Calculated properties

NiLaCd2 (Cmcm, orthorhombic)
functional: hybrid DFT (HSE06)
near-Fermi-level density of states (DOS, window half-width ≈ 0.2 eV): 0.356 states/eV per atom

Ru2ReSb (Fm-3m, cubic), on the lattice of MnRu2Sb
functional: DFT (LDA)
near-Fermi-level density of states (DOS, window half-width ≈ 0.2 eV): 2.014 states/eV per atom
Fermi velocity averaged over the Fermi surface: 2.244 10⁵ m/s
degree of spin polarisation around EF: -0.84 %
largest atomic spin magnetic moment: 0.125 μB

CoSr2Ge (R3m, rhombohedral)
functional: DFT-PBEsol
near-Fermi-level density of states (DOS, window half-width ≈ 0.2 eV): 1.030 states/eV per atom

CoRu4WTi2 (C2/m, monoclinic)
functional: DFT (r2SCAN)
near-Fermi-level density of states (DOS, window half-width ≈ 0.2 eV): 1.227 states/eV per atom

La2O2Cl5 (Cmmm, orthorhombic)
functional: DFT-PBEsol
near-Fermi-level density of states (DOS, window half-width ≈ 0.2 eV): 0.246 states/eV per atom

α-Pt3Nb, -1% biaxial strain in the (100) plane
functional: WC
near-Fermi-level density of states (DOS, window half-width ≈ 0.2 eV): 0.600 states/eV per atom

WTi (Cmm2), on the lattice of WMo
functional: WC
near-Fermi-level density of states (DOS, window half-width ≈ 0.2 eV): 1.358 states/eV per atom

AlCu5NiRu (Pmm2, orthorhombic), at 8 GPa
functional: DFT (LDA)
near-Fermi-level density of states (DOS, window half-width ≈ 0.2 eV): 0.735 states/eV per atom

NiLaGe (P6_3/mmc, hexagonal)
functional: DFT-PBEsol
near-Fermi-level density of states (DOS, window half-width ≈ 0.2 eV): 1.022 states/eV per atom

gallium bismuthide (Pm-3m, cubic)
functional: DFT (r2SCAN)
near-Fermi-level density of states (DOS, window half-width ≈ 0.2 eV): 0.526 states/eV per atom
Fermi velocity averaged over the Fermi surface: 12.43 10⁵ m/s

Hf2Fe2In (P4/mbm)
functional: AM05
near-Fermi-level density of states (DOS, window half-width ≈ 0.2 eV): 0.899 states/eV per atom
degree of spin polarisation around EF: -20.01 %
largest atomic spin magnetic moment: 1.476 μB

B11 AuTi, -3% biaxial strain in the (110) plane
functional: TM
near-Fermi-level density of states (DOS, window half-width ≈ 0.2 eV): 0.509 states/eV per atom
Fermi velocity averaged over the Fermi surface: 4.039 10⁵ m/s
ΔE vs. the undeformed cell: 36.88 meV atom⁻¹
half-trace of the in-plane stress tensor (compression negative): -12.24 GPa

WCsSO6 (P312, trigonal)
functional: DFT (LDA)
near-Fermi-level density of states (DOS, window half-width ≈ 0.2 eV): 0.237 states/eV per atom

Ti2Ag3Al3 (Pmmm)
functional: DFT-PBEsol
near-Fermi-level density of states (DOS, window half-width ≈ 0.2 eV): 0.744 states/eV per atom

TiZr3C3 (R3m)
functional: rMS-RPBEl
near-Fermi-level density of states (DOS, window half-width ≈ 0.2 eV): 0.407 states/eV per atom

GeSbTe3 (P2_1/m, monoclinic), +1.5% shear strain between [010] and [100]
functional: DFT (r2SCAN)
remark: doubtful
near-Fermi-level density of states (DOS, window half-width ≈ 0.2 eV): 0.531 states/eV per atom